| Crystal | Case | Method | Remark | C_Q (e²qQ/h) of ¹⁷O [MHz] | EFG asymmetry parameter η |
|---|---|---|---|---|---|
| InGaZnO<sub>4</sub> quenched into the amorphous state at 3 K ps⁻¹ | O atom (bonded to 2 In and 1 Ga; to 1 In and 1 Ga without the defect; 3.53 Å from the defect) at interstitial H (charge +1; as a hydroxyl; nearest metals Zn at 2.4 Å, In at 2.6 Å, In at 2.7 Å, Zn at 2.9 Å and Zn at 3.0 Å) | r2SCAN | such values missed their lab check; a learned potential made the glass | -4.45 | 0.42 |